First-principles data

rev-vdW-DF2 gives C5H4Et adsorbed on Ir(100) (lateral cell area: 1.86 nm²) (remark: not checked against measurements; a forced packing, past saturation) an average formation energy per adsorbate at a coverage of 3.2 nm⁻², relative to gas-phase CH4 and H2 of 4.80 eV and an average formation energy per adsorbate at a coverage of 3.8 nm⁻², relative to gas-phase CH4 and H2 of 5.32 eV.